| Crystal | Symmetry | System | Functional | Result |
|---|---|---|---|---|
| rhombohedral YTiO₃ | #161 | - | MACE-MPA-0 (machine-learned potential) | formation energy -3.31 eV per atom |
| monoclinic TiRuO₃ (001) | #11 | thickness t = 13.4 Å | DFT (r2SCAN) | ionization potential (IP) 5.47 eV |
| α-tungsten diphosphide | - | neutral phosphorus monovacancy (6-fold site), periodic cell with 36 atoms | hybrid DFT (HSE06) | DOS within ~0.4 eV of EF 0.334 states/eV per atom |
| orthorhombic SnBr₂ (tin dibromide) | #62 | neutral bromine self-interstitial, Sn-rich limit, 24-atom supercell | r2SCAN+rVV10 | defect formation enthalpy ΔHf 2.73 eV |
| trigonal NbMn₈Ru₃ | #156 | neutral manganese monovacancy (site 1 of 4), periodic cell with 36 atoms | DFT (r2SCAN) | mean outward displacement of first-shell atoms from the defect site -0.040 Å; largest displacement of a host atom 0.068 Å |
| Mg11MnB4N12 | Cm | close pair | hybrid DFT (HSE06) | closest separation of the Mn atom pair 3.058 Å |
| D03-ordered triiron aluminide | - | nickel replacing aluminum, substituted fraction x = 1/8 | DFT (PBEsol) | DOS within ~0.4 eV of EF 1.044 states/eV per atom; spin polarization around the Fermi energy -25.33 %; cell spin magnetic moment 48.76 μ_B; max. atomic spin moment ms 2.349 μ_B |
| rhombohedral Pd₂Te₃ | #166 | neutral palladium monovacancy, periodic cell with 35 atoms | DFT (r2SCAN) | mean outward displacement of first-shell atoms from the defect site 0.146 Å; largest displacement of a host atom 0.173 Å |
| cubic Cs₂MnI₆ | #225 | - | DFT (PBEsol) | Hill-averaged shear modulus GH 3.79 GPa; E_Hill 10.29 GPa; C11 13.49 GPa; C12 11.33 GPa; C44 8.16 GPa; max. atomic spin moment ms 3.236 μ_B |
| monoclinic Li₂PbO₃ (lithium metaplumbate) | #15 | (010) slab, thickness t = 13.9 Å | HSEsol | E_vac − E_CBM 3.81 eV |
| monoclinic Pb₅SnS₃Se₃ | #6 | neutral tin on the lead site (site 2 of 5), 24-atom supercell, elemental reference states | DFT (r2SCAN) | defect formation enthalpy ΔHf 0.52 eV |
| Y₃PtZn₃Si₂ | - | slab cut parallel to the (101̄0) plane, roughly 12 angstroms thick, using the ordered phase's crystallographic axes | HSE12 | vacuum work function 2.98 eV |